crystal	space group	theory	atomic volume [Å^3/atom]
ordered Rb2Al1.5In0.5Ga	No. 44	PET-OMat-S (machine-learned potential)	33.1
ordered SrSe0.75Te0.25	No. 139	PET-OMAD-S (machine-learned potential)	31.4
AgCuTl2Cl6	I4/mmm	GGA-PBEsol	23.3
MnFe2Ni	No. 166	MEAM (force field)	11.8
ordered Hf0.25Zr0.75Sb0.5P0.5	No. 156	r²SCAN	21.1
BaSr3Cu2	C2/m	GGA-PBEsol	37.4
Zr3Ti3Ge2Si	No. 189	r²SCAN	18.0
In8GaSi	No. 1	GGA-PBEsol	24.0